Calculated properties

r2SCAN run on sodium at the Σ9 (114)[1-10] symmetric tilt grain boundary in bcc molybdenum, one solute atom per 0.84 nm² (remark: not checked against measurements) finished: solute segregation energy at the as-cleaved fracture surface, no redistribution to more stable sites, relative to a substitutional site in bulk Mo (negative means attraction to the surface) = -3.55 eV